Computed values

1. Al₂Bi₂BaO₇ in R32, #155: HSE06 lattice constant a 5.525 angstrom, c-axis lattice parameter 24.26 angstrom, density 5.604 g/cc, ⟨d_NN⟩ 1.891 angstrom, shortest center-to-vertex distance in the Al coordination polyhedron 1.739 angstrom, maximum distance from Al to its first-shell neighbors 1.765 angstrom